Si2As2O (Cmc21) | MACE-MPA-0 (machine-learned potential) | V/N 21.2 Å3/atom
α-MgH2(100) (P42/mnm), 11.2 Å film | PBEsol | surface energy 0.65 J/m^2
TiCo(110) (Pm-3m), 8.3 Å film | PBEsol | average nearest-neighbor distance 2.448 Å | distance between the top and bottom atomic planes of the slab 6.341 Å | shortest nearest-neighbor distance 2.343 Å
Sr3ZrHf2O9 (Cmmm) | mBJ | average electron effective mass 0.64 m_0